Compound & Symmetry & Theory & Result \\
\hline
Sr$_2$Pt$_2$Cd & Immm & r2SCAN & electrons per atom (filled shells, Pt 5d) 9.4; band centre from the Fermi level (filled shells, Pt 5d) -2.94 eV; electrons per atom (filled shells, Cd 4d) 10; band centre from the Fermi level (filled shells, Cd 4d) -9.15 eV \\
AgCuSc$_2$O$_4$ & P-6m2 & r2SCAN & shear modulus 43.0 GPa; Young's modulus 117 GPa; Poisson ratio 0.36; density 5.10 g/cm³; hydrostatic bulk modulus 137 GPa; universal anisotropy index 5.3 \\